With PET-MAD-S 1.6+D3(BJ) (machine-learned potential), we obtain for Ga₄PAsBiSb (Pm) a lowest optical phonon at the zone centre (negative if imaginary) of 41.62 cm⁻¹.

With PBEsol, we obtain for Pd₂NiSn₄ intermetallic (R3̄m) a lowest optical phonon at the zone centre (negative if imaginary) of 67.37 cm⁻¹.

With MACE-MPA-0 (machine-learned potential), we obtain for NiPd₃InSb (nickel palladium indium antimonide) (P3m1) a lowest optical phonon at the zone centre (negative if imaginary) of 39.44 cm⁻¹.

Calculations on Zr₃TaV₈ intermetallic (R3m) with SevenNet-0 (machine-learned potential) yield a lowest optical phonon at the zone centre (negative if imaginary) of 59.17 cm⁻¹.

Calculations on C₃H₆N₈O (P2₁/c) (pressure: 1 GPa) with rVV10 yield a lowest optical phonon at the zone centre (negative if imaginary) of 54.03 cm⁻¹.

With rVV10, we obtain for carbon dioxide (R3̄c) (pressure: 2 GPa) a lowest optical phonon at the zone centre (negative if imaginary) of 47.81 cm⁻¹.

With PET-MAD-S 1.6 (machine-learned potential), we obtain for Mg₂HgSe₃ (magnesium mercury selenide) (C2/m) a lowest optical phonon at the zone centre (negative if imaginary) of -41.61 cm⁻¹.

Calculations on CaLaIr₃Rh intermetallic (R3̄m) with PET-MAD-S 1.6 (machine-learned potential) yield a lowest optical phonon at the zone centre (negative if imaginary) of 51.42 cm⁻¹.

Calculations on Ni₅InCu₄Bi₂ intermetallic (Cm) with MACE-MPA-0 (machine-learned potential) yield a lowest optical phonon at the zone centre (negative if imaginary) of 62.48 cm⁻¹.

With PET-OMat-S (machine-learned potential), we obtain for CoGeNi₂Si₄ (Pmm2) a lowest optical phonon at the zone centre (negative if imaginary) of -54.13 cm⁻¹.

Calculations on Ta₂CrAg intermetallic (P4/mmm) with MACE-MPA-0 (machine-learned potential) (remark: doubtful: it relaxed to a cell whose proportions differ from the given one's by over 8%) yield a lowest optical phonon at the zone centre (negative if imaginary) of 63.33 cm⁻¹.

With PBEsol, we obtain for AlGa₃BAs₅ (R3m) a lowest optical phonon at the zone centre (negative if imaginary) of 45.24 cm⁻¹.

With HSE06, we obtain for Nb3MoC4 (I4/mmm) a lowest optical phonon at the zone centre (negative if imaginary) of 147.3 cm⁻¹.

With rVV10, we obtain for BiPbF₇ (bismuth lead fluoride) (P1̄) a lowest optical phonon at the zone centre (negative if imaginary) of 31.47 cm⁻¹.

Calculations on CsVCl₆ (cesium vanadium chloride) (R3̄m) with SevenNet-0 (machine-learned potential) yield a lowest optical phonon at the zone centre (negative if imaginary) of -47.41 cm⁻¹.

With PET-OMat-S (machine-learned potential), we obtain for Ti₂RhCu₃Al₂ intermetallic (P3m1) a lowest optical phonon at the zone centre (negative if imaginary) of 90.05 cm⁻¹.

Calculations on NbCrF₆ (niobium chromium fluoride) (P4/mmm) with PET-OMat-S (machine-learned potential) yield a lowest optical phonon at the zone centre (negative if imaginary) of 23.26 cm⁻¹.

With r2SCAN, we obtain for BaOsF₆ (barium osmium fluoride) (R3̄) (remark: doubtful: the run may have ended in a false, metastable or unconverged electronic or spin state) a lowest optical phonon at the zone centre (negative if imaginary) of -324.1 cm⁻¹.

Calculations on BaZnPb₆ intermetallic (P4/mmm) with PBEsol yield a lowest optical phonon at the zone centre (negative if imaginary) of 20.51 cm⁻¹.

With PET-OMat-S (machine-learned potential), we obtain for Au₂CuPbSe₄ (gold copper lead selenide) (I4̄2m) a lowest optical phonon at the zone centre (negative if imaginary) of 19.43 cm⁻¹.

With PET-OMAD-S (machine-learned potential), we obtain for AgScSeS (R3m) a lowest optical phonon at the zone centre (negative if imaginary) of 44.09 cm⁻¹.

With PET-OMat-S (machine-learned potential), we obtain for Cu₆In₂SnSb (copper indium tin antimonide) (P6̄m2) a lowest optical phonon at the zone centre (negative if imaginary) of 22.34 cm⁻¹.

With PET-OMat-S (machine-learned potential), we obtain for CoRhAs₂ (cobalt rhodium arsenide) (P3̄m1) a lowest optical phonon at the zone centre (negative if imaginary) of 93.27 cm⁻¹.

With PBEsol, we obtain for AuZn₂ intermetallic (Immm) a lowest optical phonon at the zone centre (negative if imaginary) of 110.9 cm⁻¹.

Calculations on Ca₂ZrSnO₆ (calcium zirconium tin oxide) (Pmm2) with SevenNet-l3i5 (machine-learned potential) yield a lowest optical phonon at the zone centre (negative if imaginary) of -156.8 cm⁻¹.

Calculations on BaSr4La4 (I4/mmm) with SevenNet-l3i5 (machine-learned potential) yield a lowest optical phonon at the zone centre (negative if imaginary) of 45.95 cm⁻¹.

Calculations on KSrHgSb (potassium strontium mercury antimonide) (P4̄3m) with PET-OMat-S+D3(BJ) (machine-learned potential) yield a lowest optical phonon at the zone centre (negative if imaginary) of 30.60 cm⁻¹.

With PET-OMat-S (machine-learned potential), we obtain for CuBiSrS₂Se (Cmcm) a lowest optical phonon at the zone centre (negative if imaginary) of 33.30 cm⁻¹.

With PBEsol, we obtain for LaIrPd intermetallic (Imma) a lowest optical phonon at the zone centre (negative if imaginary) of 49.36 cm⁻¹.

With PET-OMat-S (machine-learned potential), we obtain for Ga₅InB₂P₈ (R3m) a lowest optical phonon at the zone centre (negative if imaginary) of 38.63 cm⁻¹.

Calculations on Fe₂Co₃PtNi₂ intermetallic (Cmmm) with r2SCAN yield a lowest optical phonon at the zone centre (negative if imaginary) of 129.3 cm⁻¹.

Calculations on GdNiO₂ (gadolinium nickel oxide) (R3̄m) with MACE-MPA-0 (machine-learned potential) yield a lowest optical phonon at the zone centre (negative if imaginary) of 99.79 cm⁻¹.